{"compound": "bare Ir(111)", "system": "ordered monolayer of the alkyne C12H5F17 (R-C≡CH → RCC* + ½ H2, R = 1H,1H,2H,2H-perfluorodecyl), 2.24 molecules per nm², 1 per cell", "method": "rev-vdW-DF2", "remark": "this kind of calculation missed its lab check; such tilts were far too large", "chain tilt angle from the surface normal [deg]": 57}
{"compound": "aqueous [Mn(H2PO4)2(H2O)4]", "system": "octahedral, sextet, ligand bound by 2 phosphoryl O, protonated at phosphoryl O ×4; ligand, in any protonation state: phosphate", "method": "ωB97M-V/SMD//B3LYP-D4 with 12 explicit outer waters", "Σq_IAO(outer H2O) [e]": 0.24}
{"compound": "monoclinic hafnia", "system": "N_i–Nb_Hf complex, charge +1, spin 1/2, about C1 symmetry, nucleus: O with 1 Nb at 1.98 Å and 2 Hf at 2.10 to 2.14 Å, 2.9 Å from the atom with the most spin", "method": "hybrid DFT (HSE06)", "remark": "this charge is never the stable one", "¹⁷O A-tensor eigenvalue of smallest magnitude [MHz]": -0.78, "¹⁷O A-tensor eigenvalue of intermediate magnitude [MHz]": -1.87, "principal component of A(¹⁷O) with the largest absolute value [MHz]": -9.01, "core-polarization contribution to the ¹⁷O isotropic hyperfine coupling constant [MHz]": 1.52}
{"compound": "Ti2AlC", "space_group": "P6_3/mmc", "system": "point defect Fe_C", "method": "DFT (r2SCAN)", "remark": "not checked against measurements", "heat of solution of iron (references: bulk Fe, diamond-phase carbon) [eV]": 5.74}